{"compound": "Ta₃NbSn₈ intermetallic", "space_group": "P422", "method": "r²SCAN", "ΔEf [eV/atom]": 0.0}
{"compound": "zirconium titanium tin selenide ZrTi₂Sn₂Se₁₀", "space_group": "C2/m", "method": "LDA", "remark": "doubtful: it includes the strain energy of another functional's geometry", "ΔEf [eV/atom]": -0.8}
{"compound": "Fe₃Co₃Ni₂ intermetallic", "space_group": "Fmmm", "method": "GGA-PBEsol", "ΔEf [eV/atom]": 0.0}
{"compound": "Cu2HgGeTe4", "space_group": "Pmn21", "method": "WC", "remark": "doubtful: it includes the strain energy of another functional's geometry", "ΔEf [eV/atom]": 0.0}
{"compound": "Co₂Al₅ intermetallic", "space_group": "P6₃/mmc", "experimental value": "formation enthalpy -294 kJ/mol (ε)", "method": "r²SCAN", "ΔEf [eV/atom]": -0.4}
{"compound": "NiCuAl₂ intermetallic", "space_group": "Fm-3m", "method": "vdW-DF2", "remark": "doubtful: it includes the strain energy of another functional's geometry", "ΔEf [eV/atom]": -0.4}
{"compound": "mercury thallium sulfide HgTl₄S₂", "space_group": "P-1", "method": "r2SCAN+SOC", "remark": "doubtful: it includes the strain energy of another functional's geometry", "ΔEf [eV/atom]": -0.3}
{"compound": "IrSnS4", "space_group": "C2/m", "method": "HSE06+D3(BJ)", "remark": "doubtful: it includes the strain energy of another functional's geometry", "ΔEf [eV/atom]": -0.5}
{"compound": "MgV₂O₂F₈", "space_group": "C2/m", "system": "freestanding sheet, 1-layer", "method": "HSE06+D3(BJ)", "remark": "doubtful: it includes the strain energy of another functional's geometry", "ΔEf [eV/atom]": -2.9}
{"compound": "Hf2Ta5C7", "space_group": "R-3m", "method": "GGA-PBEsol", "ΔEf [eV/atom]": -0.8}
{"compound": "barium vanadium fluoride BaVF₆", "space_group": "R-3m", "method": "r2SCAN+rVV10", "remark": "doubtful: it includes the strain energy of another functional's geometry", "ΔEf [eV/atom]": -3.7}
{"compound": "Hf₂Zn intermetallic", "space_group": "I4/mmm", "method": "GGA-PBEsol", "ΔEf [eV/atom]": -0.2}
{"compound": "lanthanum silver tin germanide LaAg₂SnGe", "space_group": "I4mm", "method": "r²SCAN", "ΔEf [eV/atom]": -0.5}
{"compound": "Mo3IrPt2", "space_group": "P2/m", "method": "r2SCAN+D3(BJ)", "ΔEf [eV/atom]": -0.4}
{"compound": "InHf5N4", "space_group": "C2/m", "method": "PET-MAD-S 1.6 (machine-learned potential)", "ΔEf [eV/atom]": -1.0}
{"compound": "Lu₄PdAuCu₂ intermetallic", "space_group": "Pm", "method": "r2SCAN+SOC", "remark": "doubtful: it includes the strain energy of another functional's geometry", "ΔEf [eV/atom]": -0.6}
{"compound": "WSTe", "space_group": "F-43m", "method": "PET-OMAD-S (machine-learned potential)", "ΔEf [eV/atom]": -0.5}
{"compound": "rubidium zinc phosphide RbZnP", "space_group": "P-6m2", "method": "r²SCAN", "ΔEf [eV/atom]": -0.6}
{"compound": "rubidium potassium thallium iodide RbK₂Tl₃I₆", "space_group": "C2/m", "method": "GGA-PBEsol", "remark": "doubtful: it relaxed to a cell whose proportions differ from the given one's by over 8%", "ΔEf [eV/atom]": -1.2}
{"compound": "zirconium tantalum carbide Zr₂Ta₃C₅", "space_group": "R-3m", "method": "HSE", "ΔEf [eV/atom]": -0.9}
{"compound": "TaW₃Se₆Te₂", "space_group": "Pmm2", "method": "HSE06+D3(BJ)", "remark": "doubtful: it includes the strain energy of another functional's geometry", "ΔEf [eV/atom]": -0.5}
{"compound": "Y₄PdZn₂Al intermetallic", "space_group": "R-3m", "method": "GGA-PBEsol", "ΔEf [eV/atom]": -0.5}
{"compound": "Nb2O2F3", "space_group": "C2/c", "method": "HSE", "remark": "doubtful: it includes the strain energy of another functional's geometry", "ΔEf [eV/atom]": -2.9}
{"compound": "La2Al4Sn3Si", "space_group": "Amm2", "method": "r²SCAN", "ΔEf [eV/atom]": -0.3}
{"compound": "ZnSn₂Bi intermetallic", "space_group": "R3m", "method": "GGA-PBEsol", "ΔEf [eV/atom]": 0.1}
{"compound": "Sr2CuF8", "space_group": "C2/m", "method": "SevenNet-l3i5 (machine-learned potential)", "ΔEf [eV/atom]": -2.7}
{"compound": "Ga₂TeSe", "space_group": "P3m1", "method": "PBEsol+D3(BJ)", "ΔEf [eV/atom]": -0.4}
{"compound": "Nb2Si", "space_group": "I4/mcm", "method": "LDA", "remark": "doubtful: it includes the strain energy of another functional's geometry", "ΔEf [eV/atom]": -0.6}
{"compound": "barium magnesium hydride Ba₂MgH₆", "space_group": "Fm-3m", "method": "SCAN", "remark": "doubtful: it includes the strain energy of another functional's geometry", "ΔEf [eV/atom]": -0.5}
{"compound": "Co₃PdNi intermetallic", "space_group": "R3m", "method": "rev-vdW-DF2", "remark": "doubtful: it includes the strain energy of another functional's geometry", "ΔEf [eV/atom]": 0.1}
{"compound": "Y₆C₂N", "space_group": "C2/m", "method": "r²SCAN", "ΔEf [eV/atom]": -0.7}
{"compound": "Zr₃Au₃Cu₂ intermetallic", "space_group": "P-62m", "method": "r²SCAN", "ΔEf [eV/atom]": -0.4}